Computed values

Q: What does DFT (PBEsol) give for FeVF<sub>6</sub> in R-3?
A: The ΔH<sub>f</sub> is -2.55 eV/atom.